First-principles data

Formula & Symmetry & System & Theory & Remark & Result & lab value \\
\hline
Ag1 Al5 & P3m1 & - & HSE & - & average DOS within approximately ±0.4 eV of the Fermi level 0.324 states/eV per atom & - \\
Rh2O3(II)-type Al$_2$O$_3$ & - & P$_{\mathrm{O}}$ (site 1 of 2), 1 in 24 & HSE & - & calculated largest energy gap near the Fermi level 2.456 eV; calculated gap between the highest occupied and lowest unoccupied levels 1.778 eV; total magnetization of the cell 1 μB; largest atomic spin magnetic moment 0.372 μB & undoped Al2O3 (phase not stated): band gap 8.8 eV (approximate) \\
Ba1 Ge1 Li2 O4 & I$\bar{4}$2m & (1 0 0) surface plane, 13.4 Å film & r²SCAN+D3(BJ)-ATM & doubtful: it includes the strain energy of another functional's geometry & E$_{surf}$ 1.01 J/m^2 & - \\
La3PAs2 & Immm & - & HSE & doubtful: the gap is so narrow that the bands may be crossed or inverted & calculated energy gap 0.06 eV & - \\
K2AlF6 & P-3m1 & (10-10) surface, 9.7 Å film & HSE & doubtful: it includes the strain energy of another functional's geometry & E$_{surf}$ 0.18 J/m^2 & - \\
Nb1 Ta10 & C2/m & (0 0 1) surface plane, 21.3 Å film & HSE & - & work function 3.71 eV & - \\
chalcopyrite ZnSnP$_2$ & - & Co$_{\mathrm{Zn}}$, 25% Co & HSE & - & calculated largest energy gap near the Fermi level 1.231 eV; calculated gap between the highest occupied and lowest unoccupied levels 1.231 eV; total magnetization of the cell 3 μB; largest atomic spin magnetic moment 2.378 μB & ZnSnP2 (chalcopyrite, I-42d): band gap 1.45 eV (300 K, direct, undoped) \\
K2PdNiH6 & P-3m1 & Fe substituting for Ni, 1 in 6 & HISS & - & average DOS within approximately ±0.4 eV of the Fermi level 0.005 states/eV per atom; total magnetization of the cell 2 μB; largest atomic spin magnetic moment 3.110 μB & - \\
YCo2AlC & Cmcm & Cu substituting for Co, 1 in 12 & BEEF-vdW & doubtful: it includes the strain energy of another functional's geometry & substitution energy 0.72 eV & - \\
Pt2AgCuAl4 & Pmm2 & Cd substituting for Al (site 4 of 4), 1 in 16 & GGA-PBEsol & - & average DOS within approximately ±0.4 eV of the Fermi level 0.254 states/eV per atom & - \\
Al4 Mg1 Pd3 Y2 & P$\bar{4}$m2 & neutral Vac$_{\mathrm{Y}}$, 40-atom cell, from the pure elements & LDA & doubtful: it includes the strain energy of another functional's geometry & formation enthalpy 3.82 eV & - \\
Mn1 Si2 Zr6 & P31m & neutral Mn$_{\mathrm{i}}$, 27-atom cell, from the pure elements & r²SCAN & - & formation enthalpy 1.80 eV & - \\
Mo3 P1 & I$\bar{4}$2m & - & vdW-DF & - & average DOS within approximately ±0.4 eV of the Fermi level 0.719 states/eV per atom & - \\
Al3 Ca2 Pd1 & R$\bar{3}$m & - & HSE & - & average DOS within approximately ±0.4 eV of the Fermi level 0.392 states/eV per atom & - \\
Ca2 O4 Si1 & C2/c & (0 0 1) surface plane, 11.9 Å film & MVS & - & valence band maximum below the vacuum level 6.87 eV & - \\
La3Pd4Ga4 & Immm & - & optB88-vdW & doubtful: it includes the strain energy of another functional's geometry & ΔE$_f$ -0.80 eV/atom & - \\
La1 Ni1 Sc2 & P4/mmm & (1 1 0) surface plane, 9.2 Å film & r²SCAN & - & work function 3.08 eV & - \\
Mg2C3 & C2/m & (010) surface, 14.0 Å film & GGA-PBEsol & - & E$_{surf}$ 0.79 J/m^2 & - \\
chalcopyrite CuGaTe$_2$ & - & Cr$_{\mathrm{Cu}}$, 1 in 10 & r²SCAN & - & total magnetization of the cell 5 μB; largest atomic spin magnetic moment 4.094 μB & - \\
VRu2Ga & Fm-3m & neutral Ru-on-Ga antisite, 32-atom cell, from the pure elements & PET-MAD-S 1.6 (machine-learned potential) & - & formation enthalpy 2.63 eV & - \\
Rh3 Sc1 Si7 & R$\bar{3}$c & - & MS-PBEl & - & average DOS within approximately ±0.4 eV of the Fermi level 0.192 states/eV per atom & - \\
Cu3 Sb1 Se4 & Pmn2$_1$ & neutral Vac$_{\mathrm{Cu}}$ (site 2 of 2), 32-atom cell & r²SCAN & - & mean outward displacement of first-shell atoms from the defect site -0.067 Å; maximum host-atom displacement 0.118 Å & - \\
Co4 Ti3 V1 & P4/mmm & (1 1 0) surface plane, 4.1 Å film & GGA-PBEsol & - & magnetic moment 0.00 μB/atom & - \\
ordered GaP$_{0.2}$As$_{0.8}$ & Imm2 & - & GGA-PBEsol & without LO-TO splitting & highest optical phonon frequency at Γ 353 1/cm & - \\